Calculated properties

Sm12ScPd11AgSn11 (Amm2) by r²SCAN → elastic modulus 107 GPa
tetragonal dimanganese antimonide by r²SCAN → elastic modulus 50 GPa